compound & symmetry & system & functional & surface formation energy [J/m2] \\
\hline
MgZnO2 & Pmmn, no. 59 & (1 0 0) face, 6.0-Å-thick slab & GGA-PBEsol & 1.87 \\